## AgBi2SbTe4 (I4/mmm)
DFT (r2SCAN) results
remark: doubtful: the cell and its end members may not have kept one structure
ΔH$_{mix}$ relative to AgSb$_{3}$Te$_{4}$ (I4/mmm) and AgBi$_{3}$Te$_{4}$ (I4/mmm): 6.979 meV atom⁻¹